DFT results

C26H8Br2F14N2O4 (space group P-1) (at a pressure of 2 GPa) was studied in r²SCAN+rVV10, where its calculated band gap Eg equals 1.87 eV. Within DFT (r2SCAN), D019 Ni3Sn (uniaxial [0001] strain of +2%, laterally clamped) is found to have a mean nearest-neighbor separation of 2.543 Å, a shortest bond length from Ni to its first coordination sphere of 2.516 Å and a largest Ni–ligand distance in the first coordination shell of 2.734 Å. MoAl3 (space group P63/mmc) was studied in DFT-PBEsol, where its ΔHf equals -0.14 eV/atom. Within DFT (LDA), As4CSi2 (space group Aea2) is found to have a density of states within about 0.4 eV of the Fermi energy of 0.151 states/eV per atom. AgAu2Sn4 (space group R-3m) (at a pressure of 1.5 GPa) was studied in PET-MAD-S 1.6 (machine-learned potential), where its V/N equals 23.6 Å3/atom. Nb5W2 (space group R-3m) (constrained to the V5W2 lattice) was studied in hybrid DFT (HSE06), where its calculated band gap Eg equals 0.00 eV. TaTi4W5 (space group P4/mmm) was studied in SevenNet-0 (machine-learned potential), where its ΔHf equals -0.21 eV/atom. Within DFT (LDA), AsTe (space group Fm-3m) (ε_[001] = +0.5%, uniaxial) is found to have a density of states within about 0.2 eV of the Fermi energy of 0.499 states/eV per atom, a mean Fermi velocity ⟨vF⟩ of 15.80 10⁵ m/s, a total energy per atom referenced to zero strain of 0.281 meV atom⁻¹ and a uniaxial stress (tension positive) of 0.772 GPa. Ni7Pt3 (space group Amm2) was studied in PBEsol+DMFT, where its max. long-lived d moment (PM state) equals 0.356 μ_B, its largest instantaneous d-shell magnetic moment equals 1.062 μ_B and its m*/m_band equals 1.988. GeRu2SiTa2 (space group Pm) was studied in r²SCAN+rVV10, where its ΔHf equals -0.25 eV/atom. Zr3W2 (space group I4/mmm) (-1.6% uniaxial strain along [001]) was studied in DFT-PBEsol, where its calculated band gap Eg equals 0.00 eV. Within SevenNet-0 (machine-learned potential), Hf2La2O5Se2 (space group I4/mmm) (remark: without LO-TO splitting) is found to have a maximum zone-center phonon frequency (no LO-TO splitting) of 733 1/cm. Cl4PbRb2 (space group C2/m) was studied in PET-OMat-S (machine-learned potential) (remark: doubtful: it relaxed to a cell whose proportions differ from the given one's by over 8%), where its V/N equals 35.3 Å3/atom. Within MS2, Ga2MnPt (space group P4/mmm) (remark: not the ground state) is found to have a total magnetic moment per atom of 0.60 μB per atom. Ga8P4As3Sb (space group P3m1) (-1% uniaxial strain along [11-20]) was studied in DFT (r2SCAN), where its total energy per atom referenced to zero strain equals 0.962 meV atom⁻¹ and its uniaxial stress (tension positive) equals -1.295 GPa. Cu2Ni3Sn2 (space group Cm) (strained +4.5% in shear between [100] and [010]) was studied in DFT-PBEsol, where its density of states within about 0.2 eV of the Fermi energy equals 0.632 states/eV per atom, its total energy per atom referenced to zero strain equals 2.307 meV atom⁻¹ and its stress in shear equals 1.129 GPa.